First-principles data

Within DFT-PBEsol, Zr2Cu2GeSiP2 in P-4m2 is found to have a near-Fermi-level density of states (DOS, window half-width ≈ 0.4 eV) of 0.168 states/eV per atom.

Within DFT-r2SCAN, V$_5$Al in Cmmm is found to have a near-Fermi-level density of states (DOS, window half-width ≈ 0.4 eV) of 0.991 states/eV per atom, a Voigt–Reuss–Hill shear modulus of 69.63 GPa, an aggregate Young's modulus Y (VRH) of 184.8 GPa, a Poisson's ratio (Hill) of 0.327, a longitudinal wave velocity of the polycrystalline aggregate of 6.865 km/s and a transverse sound velocity v$_t$ of the polycrystalline aggregate of 3.482 km/s.

HfTi$_4$C$_2$N$_3$ in C2/m was studied in DFT-HSE06, where its near-Fermi-level density of states (DOS, window half-width ≈ 0.4 eV) equals 0.256 states/eV per atom.

Within DFT-PBEsol, a neutral In-on-Ag antisite in Zr5AgIn3 in P63/mcm (36-atom cell) is found to have a near-Fermi-level density of states (DOS, window half-width ≈ 0.4 eV) of 0.904 states/eV per atom.

C11b MoGe$_2$ was studied in DFT-r2SCAN, where its near-Fermi-level density of states (DOS, window half-width ≈ 0.4 eV) equals 0.201 states/eV per atom.

CoTl$_2$GeO$_6$ in R3 was studied in HISS, where its near-Fermi-level density of states (DOS, window half-width ≈ 0.4 eV) equals 0.000 states/eV per atom and its maximum local spin moment equals 2.716 μ_B.

Within DFT-PBEsol, ordered TaPtSi$_{0.25}$Ge$_{0.75}$ in Pm is found to have a near-Fermi-level density of states (DOS, window half-width ≈ 0.4 eV) of 0.514 states/eV per atom and a ΔH$_{mix}$ relative to TaPtSi (Pnma) and TaPtGe (Pnma) of -4.409 meV atom⁻¹.

Within DFT-PBEsol, Co-site Fe (Fe$_{\mathrm{Co}}$) (12-fold site) in GdCo$_9$Si$_2$ in I4$_1$/amd (1 in 18) is found to have a near-Fermi-level density of states (DOS, window half-width ≈ 0.4 eV) of 1.167 states/eV per atom, a spin polarization P close to the Fermi level of -38.58 %, a total magnetic moment per cell of 33.17 μ_B and a maximum local spin moment of 6.852 μ_B.

Within TM, a neutral Te vacancy in In2AlTe4 in I-42m (28-atom cell) is found to have a near-Fermi-level density of states (DOS, window half-width ≈ 0.4 eV) of 0.244 states/eV per atom.

A neutral Mn vacancy (Vac$_{\mathrm{Mn}}$) in VMnIr$_2$ in P4/mmm (32-atom cell) was studied in DFT-r2SCAN (remark: doubtful), where its near-Fermi-level density of states (DOS, window half-width ≈ 0.4 eV) equals 0.854 states/eV per atom, its spin polarization P close to the Fermi level equals -27.10 % and its total magnetic moment per cell equals 13.78 μ_B.

Within r2SCAN+rVV10, Hf-site Zr (Zr$_{\mathrm{Hf}}$) (site 1 of 2) in ordered HfTa$_{0.5}$Nb$_{1.5}$N$_3$ in P3m1 (1 in 8) is found to have a near-Fermi-level density of states (DOS, window half-width ≈ 0.4 eV) of 0.251 states/eV per atom.

La2YMn4Sn4 in Immm was studied in DFT-PBEsol (remark: not the ground state), where its near-Fermi-level density of states (DOS, window half-width ≈ 0.4 eV) equals 1.010 states/eV per atom, its spin polarization P close to the Fermi level equals -40.79 %, its largest normal-mode wavenumber at the simulation cell's Brillouin-zone center equals 218.0 cm-1, its maximum local spin moment equals 3.316 μ_B and its ΔH$_{mix}$ relative to La$_3$Mn$_4$Sn$_4$ (Immm) and Y$_3$Mn$_4$Sn$_4$ (Immm) equals 3.530 meV atom⁻¹.

Within DFT-PBEsol, LaPdRh3Hg in R3m is found to have a near-Fermi-level density of states (DOS, window half-width ≈ 0.4 eV) of 1.157 states/eV per atom and a ΔH$_{mix}$ relative to LaPd$_4$Hg (F$\bar{4}$3m) and LaRh$_4$Hg (F$\bar{4}$3m) of 27.85 meV atom⁻¹.

Al$_2$GeSe in Pmmm was studied in DFT-r2SCAN, where its near-Fermi-level density of states (DOS, window half-width ≈ 0.4 eV) equals 0.234 states/eV per atom.

La$_2$PdGa$_{10}$ in I4/mmm was studied in DFT-HSE06, where its near-Fermi-level density of states (DOS, window half-width ≈ 0.4 eV) equals 0.228 states/eV per atom.

Y-site Lu (Lu$_{\mathrm{Y}}$) (14-fold site) in Y$_5$Ir$_3$ in P6$_3$/mcm (1 in 20) was studied in r2SCAN+SOC, where its near-Fermi-level density of states (DOS, window half-width ≈ 0.4 eV) equals 0.661 states/eV per atom.

Cu2SnTe3 in Cm was studied in DFT-PBEsol, where its near-Fermi-level density of states (DOS, window half-width ≈ 0.4 eV) equals 0.237 states/eV per atom.

Ba-site Ca (Ca$_{\mathrm{Ba}}$) in Ba$_2$PdCuAl$_6$ in R$\bar{3}$m (1 in 8) was studied in DFT-HSE06, where its near-Fermi-level density of states (DOS, window half-width ≈ 0.4 eV) equals 0.233 states/eV per atom.

The neutral V_{B} defect in ZnRh2B in P2_1/m (32-atom cell) was studied in SOGGA11, where its near-Fermi-level density of states (DOS, window half-width ≈ 0.4 eV) equals 0.484 states/eV per atom.

A neutral Zn vacancy (V$_{\mathrm{Zn}}$) in Sc$_2$ZrZn in P4/mmm (32-atom cell) was studied in r2SCAN+SOC, where its near-Fermi-level density of states (DOS, window half-width ≈ 0.4 eV) equals 1.038 states/eV per atom.

Ti-site Ga (Ga$_{\mathrm{Ti}}$) in C15 TiCr$_2$ (1 in 8) was studied in DFT-r2SCAN, where its near-Fermi-level density of states (DOS, window half-width ≈ 0.4 eV) equals 0.704 states/eV per atom.

A neutral Si vacancy (V$_{\mathrm{Si}}$) in SiBi$_3$O$_7$ in P6$_3$ (44-atom cell) was studied in r2SCAN+rVV10, where its near-Fermi-level density of states (DOS, window half-width ≈ 0.4 eV) equals 0.045 states/eV per atom.

Within OFR2, CaYPd8B2 in P-31m is found to have a near-Fermi-level density of states (DOS, window half-width ≈ 0.4 eV) of 0.304 states/eV per atom.

Substitutional W (W$_{\mathrm{Ge}}$) in Ge (1 in 54) was studied in DFT-PBEsol (remark: doubtful: a missing or small moment may come from starting with too little spin, or none), where its near-Fermi-level density of states (DOS, window half-width ≈ 0.4 eV) equals 0.160 states/eV per atom.

A neutral Ni vacancy (V$_{\mathrm{Ni}}$) in NiAu$_2$In in P4/mmm (32-atom cell) was studied in DFT-HSE06, where its near-Fermi-level density of states (DOS, window half-width ≈ 0.4 eV) equals 0.335 states/eV per atom.

TiMo$_2$NbSe$_8$ in Pmm2 was studied in DFT-HSE06, where its near-Fermi-level density of states (DOS, window half-width ≈ 0.4 eV) equals 0.373 states/eV per atom.

HfOsAs in P31m was studied in DFT-PBEsol, where its near-Fermi-level density of states (DOS, window half-width ≈ 0.4 eV) equals 0.456 states/eV per atom.

MoFe$_4$ in P$\bar{1}$ was studied in DFT-r2SCAN (remark: doubtful), where its near-Fermi-level density of states (DOS, window half-width ≈ 0.4 eV) equals 0.589 states/eV per atom, its spin polarization P close to the Fermi level equals -3.80 %, its Voigt–Reuss–Hill shear modulus equals 89.37 GPa, its aggregate Young's modulus Y (VRH) equals 232.9 GPa, its maximum local spin moment equals 2.574 μ_B and its Poisson's ratio (Hill) equals 0.303.

Within DFT-PBEsol, the neutral Sn self-interstitial (Sn$_{\mathrm{i}}$) in ordered Sn$_{0.375}$Ge$_{0.5625}$Si$_{0.0625}$ in Cm (32-atom cell) (remark: doubtful: it relaxed to a cell whose proportions differ from the given one's by over 8%) is found to have a near-Fermi-level density of states (DOS, window half-width ≈ 0.4 eV) of 0.177 states/eV per atom.

A neutral Zn-on-Ag antisite defect (Zn$_{\mathrm{Ag}}$) in Y$_5$AgZn$_2$ in Fmmm (32-atom cell) was studied in BEEF-vdW, where its near-Fermi-level density of states (DOS, window half-width ≈ 0.4 eV) equals 1.206 states/eV per atom.

Cu$_2$ZrTe$_3$ in C2/m was studied in DFT-PBEsol (remark: doubtful: it relaxed to a cell whose proportions differ from the given one's by over 8%), where its near-Fermi-level density of states (DOS, window half-width ≈ 0.4 eV) equals 0.148 states/eV per atom.

Within mBEEF, TaNiP in Pnma is found to have a near-Fermi-level density of states (DOS, window half-width ≈ 0.4 eV) of 0.315 states/eV per atom.